First-principles data

W(110)-(2×1) with 0.5 ML of O in threefold hollow sites, surface W atom (bonded to 2 O and 10 W, and to O and Ru of the adsorbate; 1.0 Å below the adsorbate-free surface's top heavy atom; W-O 2.07 to 2.08 Å, W-W 2.66 to 3.57 Å, W-adsorbate O 2.15 Å, W-adsorbate Ru 2.54 Å) beside reacted RuO4 (split into O2Ru (on W) and 2 × O (on W)), areal coverage of 0.88 per square nanometer; r²SCAN ΔSCF on r²SCAN+rVV10 geometries (remark: its lab check passed, but had no case like this; other products may be lower); W 4f7/2 BE (vs. EF, one-point calibration to experiment): 31.76 eV; EB(W 4f7/2) − EB(substrate W 4f7/2): 0.37 eV; initial-state component of the W 4f7/2 binding energy shift with respect to the substrate line: 0.42 eV; final-state relaxation term in BE(W 4f7/2) − BE(substrate W 4f7/2): -0.05 eV
Al(Me-amd)(CH3)2(ads) → Al(CH3)2(ads) + Me-amd(ads) on RuAl(110) (Al/Ru-terminated), Me-amd: N,N'-dimethylacetamidinate; rev-vdW-DF2 (remark: this method puts whole depositions too far uphill); ΔE_rxn (species adsorbed separately): -0.16 eV
Sb in place of one Ti atom 4.2 Å below the Si-terminated C49-TiSi2(021) surface, axes a < c < b; RPBE on rescaled rev-vdW-DF2 geometries (remark: the same calculation in rev-vdW-DF2 missed its lab check on pure metals; the real surface would probably be partly covered by its own adatoms; reference state: metastable, as a structure with a displaced host atom lies over 1 eV lower); energy change on moving the impurity to this site from an equivalent site 4.5 Å below the surface: 0.22 eV
amorphous indium gallium oxide with an atomic In:Ga ratio of 2:1, O atom (bonded to 3 In; 3.65 Å from the defect) at an O vacancy (charge 0; the missing O was bonded to 2 In and 1 Ga; nearest metals In at 1.7 Å, Ga at 1.9 Å, In at 2.4 Å, In at 3.4 Å and In at 3.4 Å); r2SCAN meta-GGA (remark: such values missed their lab check; a learned potential made the glass; it may ionize in a larger cell); ¹⁷O quadrupole coupling C_Q (eQV_zz/h): 5.35 MHz; quadrupolar asymmetry: 0.61
splitting of Hf(CH3)2* into Hf(CH3)* + CH3* on the mixed hafnium/nitrogen-terminated HfN(100) surface; RPBE//rev-vdW-DF2 (remark: this method puts whole depositions too far uphill); ΔE_rxn (species adsorbed separately): 0.66 eV
wurtzite CdSe (P63mc) with In on 2.78% of the Cd sites (4.9×10²⁰ cm⁻³), periodic array of neutral dopants, at the undoped r2SCAN+rVV10 lattice, no spin-orbit coupling; LAK on r²SCAN geometries (remark: not checked against measurements); electron–dopant scattering potential (rms matrix element × cell volume) for states 0.45 Å⁻¹ apart and 0.98 eV from the band edge: 220 eV Å³
pre-reactive complex for the protonolysis reaction WO2(OH)Cl + H2O → WO2(OH)2 + HCl in the gas phase, total electron spin 0; PBE0-D3(BJ)//ωB97X-D3(BJ) (remark: not checked against measurements); enthalpy at 298 K with respect to the infinitely separated reactants: -39.2 kJ/mol
amorphous In-Ga-Zn oxide (In:Ga:Zn = 1:2:1), Zn atom (neighbours O at 1.99, 1.99, 2.01 and 2.08 Å; nearest metal Ga at 2.80 Å; 2.92 Å from the defect) at interstitial H (charge +1; as a hydroxyl; nearest metals Ga at 2.5 Å, Ga at 2.5 Å, Zn at 2.9 Å, In at 3.0 Å and In at 4.0 Å); HSE06 on r²SCAN geometries (remark: such values missed their lab check; a learned potential made the glass; includes a lasting rearrangement of the glass; the sign means little, as η is near 1); ⁶⁷Zn C_Q: -20.1 MHz; quadrupolar asymmetry: 0.91
4-atom Zn nucleus on a Rh(111) substrate, no chemical reaction with the support; DFT (PBEsol) (remark: the same calculation in r2SCAN+rVV10 missed its lab check; a larger cell may hold a lower, longer shape); energy of the heaped or upright form relative to the flat-lying form: 1.13 eV
amorphous oxide with a metal composition of In:Ga:Zn = 5:1:3, Ga atom (bonded to 5 O; 3.63 Å from the defect) at interstitial H (charge +1; as a hydroxyl; nearest metals Zn at 2.3 Å, Zn at 2.4 Å, Zn at 2.6 Å, In at 2.8 Å and Zn at 3.0 Å); HSE06 on r²SCAN geometries (remark: such values missed their lab check; a learned potential made the glass); C_Q(⁷¹Ga): 12.8 MHz
Al2O3 [R-3c], cleavage through a sheet of Sc on Al sites in the (01-12) plane, corundum-type structure, 2.05 Sc per nm² or 1 per 2 primitive cells of the plane, neutral cell, cut between atomic planes 1.35 Å apart, with O outermost on both sides; r2SCAN meta-GGA (remark: not checked against measurements; may depend on the slab's thickness); change in relaxed work of separation per Sc atom (bulk-to-surface segregation energy, negative if embrittling): -1.01 eV; relaxed (W_sep − W_sep,pure)/W_sep,pure: -8.5 %; relaxed work of separation W_sep (both surfaces combined): 3.60 J m⁻²
hexagonal La2O3 [P-3m1], Sb on La's site, net spin 0 μB at charge +2 and 1 μB at charge +1, in a metastable form at charge +1; r2SCAN meta-GGA (remark: one charge is never the lowest (negative U); one vibration describes it poorly; such values missed their lab check); Huang–Rhys factor for lattice relaxation after the charge-state change +1 → +2, evaluated in charge state +2: 57; effective phonon energy at charge +2, +2/+1 configuration coordinate: 37 meV; effective phonon energy at charge +1, +2/+1 configuration coordinate: 21 meV
HCl adsorbed on the Al-terminated Ni2Al3(10-11) surface; rev-vdW-DF2 (remark: some starts fell apart, so it may be short-lived); ZPE change on adsorption: 0.01 eV; Bader charge on the adsorbate (net): -0.13 e; work function shift on adsorption at 1 adsorbate per 1.21 nm²: 0.04 eV; highest-frequency harmonic mode of the adsorbate: 2227 cm-1
an O vacancy near the interface of amorphous HfO2 on amorphous Al2O3, 1.9 Å into the amorphous HfO2 from interface 1, at a site bonded to 3 Hf; HSE06 hybrid DFT (remark: one site in one model; this method missed its lab check); spacing of the (q/q−1) and (q+1/q) charge transition levels, U_eff = ε(q/q−1) − ε(q+1/q), at q = 0: 0.51 eV; spacing of the (q/q−1) and (q+1/q) charge transition levels, U_eff = ε(q/q−1) − ε(q+1/q), at q = -1: 0.00 eV
additional molybdenum atom in the amorphous Y2Si2O7 matrix, ensemble mean over amorphous models, lowest-energy site in each; r2SCAN meta-GGA (remark: not checked against measurements; a learned potential made the glass); (4+/5+) level relative to the valence band maximum: 0.73 eV; (3+/4+) level relative to the valence band maximum: 1.46 eV; (2+/3+) level relative to the valence band maximum: 2.40 eV; (1+/2+) level relative to the valence band maximum: 2.93 eV; (0/1+) level relative to the valence band maximum: 3.47 eV
gaseous MnCp(CO)2(PH3)⁻, in loosely held pieces, anion of: dicarbonyl(cyclopentadienyl)(phosphine)manganese; ωB97M-V//ωB97X-D3(BJ); lowest-energy spin multiplicity: 2
first transition state in the aqueous cleavage of the B-O bond of B(OH)2-OSi(OH)3 (a cluster model of borosilicate glass) by F⁻, 1 further explicit water, etchant at 1 mol/L, associative path; at this point: B-F forms; B3LYP-D4/C-PCM; B–O_LG distance (LG: leaving group): 1.401 Å; magnitude of the imaginary wavenumber: 237 cm-1; bond-forming B–F distance: 2.043 Å; angle θ between the incipient bond and the bond to the leaving group (LG): 97 deg
aqueous cleavage of the Si-O bond of Si(CH3)2-O in the ring Si(CH3)2O(SiH2O) (a cluster model of a low-k organosilicate) by acid hydrolysis with H3O⁺, extra explicit waters: 3, etchant: 1 M, mechanism: associative; LC-ωPBE-D3(BJ)/SMD//B3LYP-D4 (remark: this method missed its lab check; probably too high, as the hydronium must stay beside the bond); Gibbs free energy barrier at 25 °C (largest rise from the reactants or any preceding minimum): 52.5 kJ/mol; log10 k (Eyring, per bond, k in s⁻¹, 25 °C, 1 M etchant): 3.6
reaction Ni(CH2CHCH2)(Cp)* → Ni(CH2CHCH2)* + (Cp)* on Ni/Si-terminated NiSi(111) precovered with 3.5 CH3 per nm², lateral cell area: 1.16 nm²; optB88-vdW//rev-vdW-DF2 (remark: the same calculation in rev-vdW-DF2 missed its lab check on clean surfaces' barriers; the barrier may be far too high, as the path may not begin at the reactant's lowest pose; the layer rearranges into a higher form than its reference, and a lower one may exist); saddle-point energy with respect to the gaseous reactant: -0.59 eV
H-covered (000-1) surface of InN, reaction Ga(CH3)3(g) + H* → Ga(CH3)2* + CH4(g) (exchange with a surface group; the molecule's C atom bonds to the surface group's H atom, and the rest of the molecule stays on the surface) at a surface N atom, 75% H coverage of the top-layer atoms, lateral cell area 1.30 nm²; rev-vdW-DF2//r²SCAN+rVV10 (remark: not checked against measurements); forward reaction barrier from the adsorbed state: 1.45 eV; relative energy of the transition state (zero = separated reactants): -0.11 eV; reverse reaction barrier relative to the adsorbed product state: 0.77 eV
hydroxylated (001)-oriented monoclinic ZrO2 surface with 7.5 × 10¹⁴ bridging OH/cm², band of the antisymmetric C-H stretch of CH3 bonded to Si (6 modes per cell) at the reacting site after the step O-H* + SiMe3(NMe2) → O-SiMe3* + HNMe2, A_cell = 1.1 nm²; DFT (PBEsol) (remark: not checked against measurements; the product may have lower forms); IIR per cell (E ⊥ surface): 12 km/mol
amorphous indium gallium oxide with an atomic In:Ga ratio of 3:1, In atom (bonded to 5 O; 3.77 Å from the defect) at interstitial H (charge +1; as a hydroxyl; nearest metals In at 2.4 Å, In at 2.6 Å, Ga at 2.8 Å, In at 2.8 Å and In at 3.0 Å); r2SCAN meta-GGA (remark: such values missed their lab check, which had only other elements; a learned potential made the glass; includes a lasting rearrangement of the glass); QCC C_Q for In-115: 222 MHz; quadrupolar asymmetry: 0.43
the reaction SiI3CH3* → CH3* + SiI3* on Mo/Si-terminated tetragonal MoSi2(110); rev-vdW-DF2 (remark: this method missed its lab check; a much lower path may exist); activation energy from the adsorbed reactant: 1.82 eV; saddle-point energy with respect to the gaseous reactant: -1.10 eV
silica (10-10) surface [P3_121], α-quartz structure, 17.0 Å slab, relaxed in the 1×1 cell, a corrugated cut whose sides interlock by 1.15 Å, with O outermost on both sides; r2SCAN meta-GGA (remark: the slab may have begun to change phase, so it may depend on the thickness; may depend on the slab's thickness; may be a surface state); ionization potential, lower of its 2 distinct values: 6.54 eV; depth of the highest occupied level below the vacuum level, larger of 2 distinct values: 8.21 eV